KAgBr2 (P-3m1) | PBE | calculated smallest direct gap 2.311 eV
Al6Fe6Zr (Immm) | PBE | net moment 0.8 μB per atom
B5P3As2 (R3m) | GFN1-xTB (tight binding) | bulk modulus 161 GPa
TaYBa2F12 (C222), ε_[010] = -2%, uniaxial | PBEsol | longest distance from Ba to its first shell of neighbours 3.103 Å | mean transverse strain 0.918 %
germanium selenide, 2D sheet, fixed GeTe cell | LDA (remark: without LO-TO splitting) | top optical phonon 233 cm⁻¹
8H-zinc sulfide | r²SCAN | calculated smallest direct gap 2.721 eV [experiment: band gap 3.83 eV (8H)]
SnO2 (P42/mnm), on the lattice of VO2 | PBEsol | mean distance to the nearest neighbour 1.903 Å | mean distance from the Sn site to its 6 nearest neighbours 1.913 Å
Cd2FePO6 (Cmc21) | PBE+U | energy of formation -1.9 eV per atom
Ni2FeTeO6 (R3) | PBE (remark: doubtful) | density of states within about 0.2 eV of the Fermi level 0.103 states/eV per atom | spin polarisation near the Fermi level -67.89 %
GeSiC2 (P3m1) | GW (G0W0@PBE) | calculated smallest direct gap 4.785 eV
GaInAsP (Cm), under biaxial strain of -3% in the (010) plane | WC | energy relative to the unstrained cell 18.82 meV/atom | mean in-plane stress, positive in tension -4.160 GPa
Zr2Pt2S4Te3Se, sheet | PBEsol (remark: doubtful) | density of states within about 0.2 eV of the Fermi level 0.295 states/eV per atom